First-principles data

Task: estimate the r2SCAN result for AcIrSbO [P4/nmm, #129].
Answer: Ac 6d orbital occupancy per atom 1.4, DOS-weighted average of E − E<sub>F</sub> over occupied Ac 6d states -4.48 eV, Ac 5f orbital occupancy per atom 0.5, DOS-weighted average of E − E<sub>F</sub> over occupied Ac 5f states -3.95 eV, Ir 5d orbital occupancy per atom 8.2 and DOS-weighted average of E − E<sub>F</sub> over occupied Ir 5d states -3.32 eV

Q: What does r²SCAN+rVV10 give for La7AuBr12 [P-1]?
A: The Br 4p orbital occupancy per atom is 5.3 and the DOS-weighted average of E − E<sub>VBM</sub> over occupied Br 4p states is -4.91 eV.

Q: What does r2SCAN give for MgGaSi [Pnma, #62]?
A: The Ga 4s orbital occupancy per atom is 1.3, the DOS-weighted average of E − E<sub>F</sub> over occupied Ga 4s states is -6.52 eV, the Ga 4p orbital occupancy per atom is 2.3, the DOS-weighted average of E − E<sub>F</sub> over occupied Ga 4p states is -4.64 eV, the Si 3p orbital occupancy per atom is 3.3 and the DOS-weighted average of E − E<sub>F</sub> over occupied Si 3p states is -3.61 eV.

Task: estimate the r2SCAN result for NdPt3B [P4mm].
Answer: Nd 5d orbital occupancy per atom 2.1, DOS-weighted average of E − E<sub>F</sub> over occupied Nd 5d states -3.81 eV, Pt 5d orbital occupancy per atom 8.9, DOS-weighted average of E − E<sub>F</sub> over occupied Pt 5d states -3.83 eV, B 2p orbital occupancy per atom 2.5 and DOS-weighted average of E − E<sub>F</sub> over occupied B 2p states -4.69 eV

Task: estimate the r2SCAN result for Mg<sub>5</sub>I<sub>2</sub>O<sub>12</sub> [P1, #1].
Answer: I 5p orbital occupancy per atom 1.4, DOS-weighted average of E − E<sub>VBM</sub> over occupied I 5p states -6.07 eV, O 2p orbital occupancy per atom 5.2 and DOS-weighted average of E − E<sub>VBM</sub> over occupied O 2p states -2.23 eV

Task: estimate the r²SCAN+U result for NaV6O11 [Cmc21].
Answer: V 3d orbital occupancy per atom 3.0, DOS-weighted average of E − E<sub>VBM</sub> over occupied V 3d states -3.38 eV, O 2p orbital occupancy per atom 5.0 and DOS-weighted average of E − E<sub>VBM</sub> over occupied O 2p states -4.59 eV

Task: estimate the r2SCAN result for Ag<sub>3</sub>Zn<sub>12</sub>Al [P4/mmm, #123].
Answer: Ag 4d orbital occupancy per atom 9.8, DOS-weighted average of E − E<sub>F</sub> over occupied Ag 4d states -5.75 eV, Zn 3d orbital occupancy per atom 10, DOS-weighted average of E − E<sub>F</sub> over occupied Zn 3d states -8.00 eV, Al 3p orbital occupancy per atom 3.4 and DOS-weighted average of E − E<sub>F</sub> over occupied Al 3p states -4.31 eV

Q: What does r2SCAN give for YZn<sub>2</sub>Si<sub>2</sub> [I4/mmm, #139]?
A: The Y 4d orbital occupancy per atom is 2.4, the DOS-weighted average of E − E<sub>F</sub> over occupied Y 4d states is -3.06 eV, the Zn 3d orbital occupancy per atom is 9.9, the DOS-weighted average of E − E<sub>F</sub> over occupied Zn 3d states is -8.30 eV, the Si 3p orbital occupancy per atom is 3.5 and the DOS-weighted average of E − E<sub>F</sub> over occupied Si 3p states is -4.11 eV.

Task: estimate the r2SCAN result for Ba2LaIrO6 [R-3].
Answer: Ba 5p orbital occupancy per atom 5.9, DOS-weighted average of E − E<sub>F</sub> over occupied Ba 5p states -12.55 eV, La 5d orbital occupancy per atom 1.3, DOS-weighted average of E − E<sub>F</sub> over occupied La 5d states -3.77 eV, La 4f orbital occupancy per atom 0.3 and DOS-weighted average of E − E<sub>F</sub> over occupied La 4f states -2.94 eV

Q: What does r2SCAN give for BaNi<sub>2</sub>In<sub>5</sub> [Immm, #71]?
A: The Ba 5p orbital occupancy per atom is 5.9, the DOS-weighted average of E − E<sub>F</sub> over occupied Ba 5p states is -13.69 eV, the Ni 3d orbital occupancy per atom is 9.0, the DOS-weighted average of E − E<sub>F</sub> over occupied Ni 3d states is -1.65 eV, the In 5s orbital occupancy per atom is 1.2 and the DOS-weighted average of E − E<sub>F</sub> over occupied In 5s states is -5.54 eV.

Q: What does r²SCAN+rVV10 give for TiTeSe [P2/m]?
A: The Ti 3d orbital occupancy per atom is 2.7, the DOS-weighted average of E − E<sub>F</sub> over occupied Ti 3d states is -2.66 eV, the Te 5s orbital occupancy per atom is 1.8, the DOS-weighted average of E − E<sub>F</sub> over occupied Te 5s states is -11.18 eV, the Te 5p orbital occupancy per atom is 4.3 and the DOS-weighted average of E − E<sub>F</sub> over occupied Te 5p states is -2.71 eV.

Task: estimate the r2SCAN result for Li<sub>2</sub>InNpO<sub>6</sub> [R3, #146].
Answer: In 5s orbital occupancy per atom 0.6, DOS-weighted average of E − E<sub>VBM</sub> over occupied In 5s states -5.27 eV, In 5p orbital occupancy per atom 0.7, DOS-weighted average of E − E<sub>VBM</sub> over occupied In 5p states -3.44 eV, Np 6d orbital occupancy per atom 1.7 and DOS-weighted average of E − E<sub>VBM</sub> over occupied Np 6d states -3.40 eV

Task: estimate the r2SCAN result for Ni5CuGa4 [P4/mmm].
Answer: Ni 3d orbital occupancy per atom 8.9, DOS-weighted average of E − E<sub>F</sub> over occupied Ni 3d states -2.09 eV, Cu 3d orbital occupancy per atom 9.7, DOS-weighted average of E − E<sub>F</sub> over occupied Cu 3d states -2.99 eV, Ga 4s orbital occupancy per atom 1.1 and DOS-weighted average of E − E<sub>F</sub> over occupied Ga 4s states -7.86 eV

Task: estimate the r²SCAN+rVV10 result for LiTl<sub>3</sub>U<sub>2</sub>S<sub>6</sub> [C2/m, #12].
Answer: Tl 6s orbital occupancy per atom 1.9, DOS-weighted average of E − E<sub>F</sub> over occupied Tl 6s states -5.22 eV, Tl 6p orbital occupancy per atom 0.9, U 6d orbital occupancy per atom 2.4, U 5f orbital occupancy per atom 2.9 and DOS-weighted average of E − E<sub>F</sub> over occupied U 5f states -1.18 eV

Q: What does r2SCAN give for Ba<sub>2</sub>MgPt<sub>2</sub>Sn<sub>3</sub> [Cm, #8]?
A: The Sn 5p orbital occupancy per atom is 3.2 and the DOS-weighted average of E − E<sub>F</sub> over occupied Sn 5p states is -2.73 eV.

Task: estimate the r²SCAN+rVV10 result for Cs<sub>2</sub>BaPb<sub>2</sub>Se<sub>4</sub> [C2/m, #12].
Answer: Cs 5p orbital occupancy per atom 6.0, DOS-weighted average of E − E<sub>VBM</sub> over occupied Cs 5p states -8.47 eV, Ba 5p orbital occupancy per atom 6.0, DOS-weighted average of E − E<sub>VBM</sub> over occupied Ba 5p states -12.32 eV, Pb 6s orbital occupancy per atom 1.8 and DOS-weighted average of E − E<sub>VBM</sub> over occupied Pb 6s states -7.42 eV